We ran r²SCAN+rVV10 on the (0001) surface of Ti2S3 [P63/mmc] and found that its surface energy per unit area is 0.20 J m⁻². When W3TeSe5 [Cmc21] is calculated with r²SCAN+rVV10, the calculated VBM–CBM gap is 1.00 eV. When K<sub>6</sub>Ir<sub>2</sub>O<sub>9</sub> [#59] is calculated with r²SCANh, the calculated VBM–CBM gap is 1.54 eV. When the (100) surface of B-Ta<sub>2</sub>O<sub>5</sub> (on: cation) is calculated with r2SCAN, the cation-site NH<sub>3</sub> adsorption energy is -1.32 eV. When the (010) surface of Sc<sub>4</sub>ZrN<sub>5</sub> [#71] is calculated with BEEF-vdW, on RPBE's structures, the E<sub>ads</sub>(O) from BEEF-vdW is -0.22 eV. When NbGeAs [#62] is calculated with r2SCAN, the mass density is 7.81 g/cm3, the energy relative to competing phases is 55 meV per atom, the E<sub>coh</sub> is 4.85 eV atom⁻¹ and the Fermi-level density of states is 0.17 per eV per atom. We ran r2SCAN on Ti<sub>6</sub>PdAu [#200] and found that its net spin moment is 0.00 μB per atom. When ScAlF6 [Fm-3m] is calculated with PBE0, the net spin moment is 0.00 μB per atom. We ran r2SCAN on Ti6Hg2PbC3 [P63/mmc] and found that its shear modulus is 84 GPa and its Young's modulus is 210 GPa. We ran r2SCAN on the (101) surface of SrAl<sub>2</sub>C<sub>2</sub> [#70] and found that its surface energy per unit area is 1.12 J m⁻². We ran r2SCAN on Bi2NiO4 [P4/ncc] and found that its mean atomic volume is 14.6 A^3/atom. When CaY2O4 [Pnma] is calculated with HSE06, the calculated direct band gap is 5.32 eV and the calculated band-gap energy (incl. SOC) is 5.31 eV. We ran r2SCAN on the (11-23) surface of Sc<sub>2</sub>Co<sub>3</sub>Al [#194] and found that its surface energy per unit area is 2.01 J m⁻². When V4Si9 [C222] is calculated with r2SCAN, the mean atomic volume is 12.9 A^3/atom. When Ni<sub>2</sub>GaSi<sub>3</sub> [#132] is calculated with r2SCAN, the net spin moment is 0.00 μB per atom. We ran r2SCAN on Zr6ON6 [R3m] and found that its Wulff-averaged surface energy is 0.84 J m⁻², its fractional area of the dominant set of symmetry-equivalent faces on the Wulff polyhedron is 58 %, its flatness of the Wulff construction is 3.3, its equilibrium crystal shape (ECS) elongation is 1, its degree of sphericity of the equilibrium crystal habit is 0.68 and its formation energy at a particle size of 5 nm is -1.931 eV atom⁻¹. We ran r2SCAN on the (111) surface of Ag and found that its energy of sulfur adsorption with the regularized-restored SCAN (r²SCAN) functional is -0.53 eV. We ran r²SCAN+rVV10 on Ba3Si [Cmcm] and found that its ΔE<sub>f</sub> is -0.30 eV atom⁻¹. When OsAs<sub>4</sub> [#14] is calculated with r²SCAN+rVV10, the net spin moment is 0.00 μB per atom. We ran r²SCAN+rVV10 on Sc<sub>5</sub>SnB<sub>8</sub>Sb [#156] and found that its ΔE<sub>f</sub> is -0.79 eV atom⁻¹. When Zr<sub>4</sub>Mn<sub>3</sub>Fe<sub>3</sub>Co<sub>2</sub> [#38] is calculated with r2SCAN, the calculated VBM–CBM gap is 0.00 eV. We ran r²SCANh on Rb<sub>31</sub>BaAcTi<sub>7</sub>O<sub>32</sub> [#1] and found that its ΔE<sub>f</sub> is -2.19 eV atom⁻¹. When Yb2AlTaO6 [P21/c] is calculated with DD-RSH-CAM with spin-orbit coupling, the calculated VBM–CBM gap is 2.61 eV. We ran HSE06 on YCu<sub>2</sub>ScTeSe<sub>3</sub> [#6] and found that its mean atomic volume is 23.9 A^3/atom. When Ca3Y2GeS4 [C2/m] is calculated with r2SCAN, the mass density is 3.55 g/cm3, the energy relative to competing phases is 44 meV per atom, the E<sub>coh</sub> is 5.14 eV atom⁻¹ and the Fermi-level density of states is 0.03 per eV per atom. We ran r2SCAN on Ca<sub>3</sub>IrN [#63] and found that its mass density is 5.34 g/cm3, its energy relative to competing phases is 160 meV per atom, its E<sub>coh</sub> is 4.19 eV atom⁻¹ and its Fermi-level density of states is 0.19 per eV per atom. We ran r²SCAN+rVV10 on CsLa2Y2Te5 [R-3m] and found that its mean atomic volume is 34.9 A^3/atom. We ran r2SCAN on CsSc3O5 [R32] and found that its ΔE<sub>f</sub> is -3.35 eV atom⁻¹. When AgMg<sub>19</sub>Ge<sub>20</sub>N<sub>40</sub> [#1] is calculated with r2SCAN (remark: the magnetic order is undecided), the largest local moment is 0.26 μB, the μ_0M_s is 0.01 T and the energy of the lowest non-ferromagnetic order relative to the ferromagnetic state is -1 meV per magnetic atom. When CaZn<sub>3</sub>Al<sub>2</sub> [#191] is calculated with r2SCAN, the compression modulus is 70 GPa. When NaHf4Sn2B6 [P-3m1] is calculated with r2SCAN, the shear modulus is 92 GPa and the Young's modulus is 226 GPa. We ran HSE06 on Ag<sub>2</sub>BeSiSe<sub>4</sub> [#7] and found that its calculated direct band gap is 2.55 eV.